Task: estimate the r2SCAN result for Ba2Ni3 (P-3m1).
Answer: volume 27.8 Å3/atom